Simulation summary

DFT (PBEsol) predicts that Sn3Ge3S2Se2Te2 [Cm] (remark: doubtful: the cell and its end members may not have kept one structure) has a ΔE_mix vs. Cm Ge3SSeTe and Cm Sn3SSeTe of 19.29 meV atom⁻¹.